Simulation summary

formula  space group  system  functional  strain at the best simple match to sapphire(0001) [%]  strain at the best match to sapphire(0001) that keeps its symmetry [%]  strain at the best simple match to sapphire(0001) that keeps its symmetry [%]  smallest cell that fits sapphire(0001) within 2% [Å²]
SrBe3O4  P-62c  substrate: sapphire(0001)  r2SCAN  3.8  3.8  3.8  235